Crystal  Space group  Case  lab value  Theory  Result
monoclinic Br3ClGe2Sc4  Cm  -  -  r2SCAN+D3(BJ)  mean Sc-site bond distance (CN = 6) 2.716 angstrom
tetragonal OScTi  P4/nmm  -  -  PBEsol  enthalpy of formation -2.05 eV per atom
monoclinic AgS2Y  C2/m  -  -  HSE06  theoretical band gap 3.04 eV
ScZr2Al  P4/mmm  -  -  PET-OMAD-S (machine-learned potential)  Voigt–Reuss–Hill shear modulus 35.76 GPa; E_VRH 93.59 GPa; elastic constant C11 121.2 GPa; elastic constant C12 50.51 GPa; elastic constant C13 71.57 GPa; elastic constant C33 104.7 GPa
trigonal ordered Ga0.25In0.75As  P-3m1  strained +1.5% in shear between [1-100] and [0001]  -  CHGNet 0.3.0 (machine-learned potential)  frequency of the lowest Γ-point optical mode (negative values denote imaginary frequencies) -85.60 cm⁻¹
tetragonal MoNb5Sn2  P-4m2  -  -  TM  DOS near EF (about ±0.2 eV) 1.139 states/eV per atom
zinc telluride  -  +1.2% [110] uniaxial strain  unstrained ZnTe (sphalerite, F-43m): band gap = 2.25 eV (at Γ)  SG4  theoretical direct band gap 1.246 eV
CaPdAg4  F-43m  -  -  SevenNet-l3i5 (machine-learned potential)  V/N 19.8 Å3/atom
monoclinic Pd5Sn  C2  -  -  HSE06  bulk elastic modulus 167 GPa
tetragonal BeCd3O4  I-42m  -  -  HSE06  theoretical direct band gap 1.614 eV
spinel cadmium aluminate  Fd-3m  -  -  r2SCAN+D3(BJ)  static dielectric constant 9.0
Sr3Ga2SnSi  Imm2  +2.25% shear strain between [001] and [100]  -  PET-OMAD-S (machine-learned potential)  frequency of the lowest Γ-point optical mode (negative values denote imaginary frequencies) 46.34 cm⁻¹
orthorhombic ordered Ta0.25Nb0.75Mo  Pmmm  +0.8% [010] uniaxial strain  -  r2SCAN  V/N 16.7 Å3/atom
rhombohedral CeRbS2  R-3m  +2.4% [1-100] uniaxial strain  -  PBEsol  largest local spin magnetic moment μ_spin 0.914 μ_B; strain energy 3.030 meV atom⁻¹; uniaxial normal stress (compression negative) 1.443 GPa
tetragonal Al2CuW  P4/mmm  -  -  OFR2  V/N 13.8 Å3/atom
rhombohedral BeTe2Zn  R3m  (0001) in-plane biaxial strain of -1.2%  -  PBEsol  V/N 24.5 Å3/atom